[r2SCAN with spin–orbit coupling] chalcopyrite CdSnP₂, n-type carriers: Seebeck coefficient at 900 K and a carrier concentration of 1e+18 cm⁻³ = -331 uV/K, Seebeck coefficient at 900 K and a carrier concentration of 1e+19 cm⁻³ = -164 uV/K, Seebeck coefficient at 900 K and a carrier concentration of 1e+20 cm⁻³ = -106 uV/K
[HSE06 with spin–orbit coupling] MgZn₂S₃ [Cmc2₁, #36], hole transport: Seebeck coefficient at 900 K and a carrier concentration of 1e+18 cm⁻³ = 753 uV/K, Seebeck coefficient at 900 K and a carrier concentration of 1e+19 cm⁻³ = 554 uV/K, Seebeck coefficient at 900 K and a carrier concentration of 1e+20 cm⁻³ = 358 uV/K, Seebeck coefficient at 900 K and a carrier concentration of 1e+21 cm⁻³ = 172 uV/K
[HSE06 with spin–orbit coupling] chalcopyrite BeSnAs₂, hole transport: Seebeck coefficient at 900 K and a carrier concentration of 1e+18 cm⁻³ = 600 uV/K, Seebeck coefficient at 900 K and a carrier concentration of 1e+19 cm⁻³ = 405 uV/K, Seebeck coefficient at 900 K and a carrier concentration of 1e+20 cm⁻³ = 224 uV/K, Seebeck coefficient at 900 K and a carrier concentration of 1e+21 cm⁻³ = 95 uV/K
[r2SCAN with spin–orbit coupling] SrAg₂Se₂ [P-3m1, #164], n-type carriers: Seebeck coefficient at 900 K and a carrier concentration of 1e+18 cm⁻³ = -395 uV/K, Seebeck coefficient at 900 K and a carrier concentration of 1e+19 cm⁻³ = -211 uV/K, Seebeck coefficient at 900 K and a carrier concentration of 1e+20 cm⁻³ = -78 uV/K
[HSE06 with spin–orbit coupling] Zn₂In₂S₅ [P6₃mc, #186], n-type carriers: Seebeck coefficient at 900 K and a carrier concentration of 1e+18 cm⁻³ = -416 uV/K, Seebeck coefficient at 900 K and a carrier concentration of 1e+19 cm⁻³ = -244 uV/K, Seebeck coefficient at 900 K and a carrier concentration of 1e+20 cm⁻³ = -89 uV/K
[HSE06 with spin–orbit coupling] C8H16Au2N8Zn [C2/m], holes: Seebeck coefficient at 900 K and a carrier concentration of 1e+18 cm⁻³ = 668 uV/K, Seebeck coefficient at 900 K and a carrier concentration of 1e+19 cm⁻³ = 470 uV/K, Seebeck coefficient at 900 K and a carrier concentration of 1e+20 cm⁻³ = 269 uV/K, Seebeck coefficient at 900 K and a carrier concentration of 1e+21 cm⁻³ = 55 uV/K
[r2SCAN with spin–orbit coupling] Cs₂Pt [P6₃/mmc, #194], n-type carriers: Seebeck coefficient at 900 K and a carrier concentration of 1e+18 cm⁻³ = -767 uV/K, Seebeck coefficient at 900 K and a carrier concentration of 1e+19 cm⁻³ = -570 uV/K, Seebeck coefficient at 900 K and a carrier concentration of 1e+20 cm⁻³ = -372 uV/K, Seebeck coefficient at 900 K and a carrier concentration of 1e+21 cm⁻³ = -175 uV/K
[r2SCAN with spin–orbit coupling] BaAg₂SiSe₄ [I222, #23], hole transport (remark: The undoped crystal's own electrons and holes change the coefficient by 10 μV/K or more up to 10¹⁸ per cm³ at 900 K, and the second set's often at heavier doping and lower temperature too. Those values hang on the gap, and on giving electrons and holes the same relaxation time. r2SCAN usually makes a gap too narrow. HSE06 gives these bands a gap of 1.23 eV): Seebeck coefficient at 900 K and a carrier concentration of 1e+18 cm⁻³ = 451 uV/K, Seebeck coefficient at 900 K and a carrier concentration of 1e+19 cm⁻³ = 319 uV/K, Seebeck coefficient at 900 K and a carrier concentration of 1e+20 cm⁻³ = 143 uV/K